compound; space group; case; theory; remark; result
silicon; P63/mmc; cleavage on the (0001) plane, lonsdaleite structure; DFT-r2SCAN; "this method missed its lab check; may depend on the slab's thickness; leaves out plastic flow and lattice trapping"; mode I Griffith fracture toughness 0.73 MPa m^0.5
NiFe; P4/mmm; cleavage on the (001) plane, CuAu I-type structure; DFT-PBEsol; "this method missed its lab check; leaves out plastic flow and lattice trapping"; "Griffith K_Ic for the least tough crack-front direction 1.29 MPa m^0.5; Griffith fracture toughness K_Ic (max. over crack front orientations) 1.35 MPa m^0.5"
cadmium selenide; F-43m; cleavage on the (111) plane; DFT-r2SCAN; "this method missed its lab check; may depend on the slab's thickness; leaves out plastic flow and lattice trapping"; "Griffith K_Ic for the least tough crack-front direction 0.217 MPa m^0.5; Griffith fracture toughness K_Ic (max. over crack front orientations) 0.222 MPa m^0.5"
hafnium diboride; P6/mmm; cleavage on the (0001) plane, AlB2-type; DFT-r2SCAN; "this method missed its lab check; r2SCAN probably overstates the clean faces' magnetism; leaves out plastic flow and lattice trapping"; mode I Griffith fracture toughness 2.06 MPa m^0.5